DFT results

* monoclinic Pd₂Pt₃Fe₄ (100) (C2/m, no. 12), 8.0 Å film: DFT (r2SCAN) density of states within about 0.2 eV of the Fermi level 0.698 states/eV per atom, largest spin moment on one atom 3.514 μB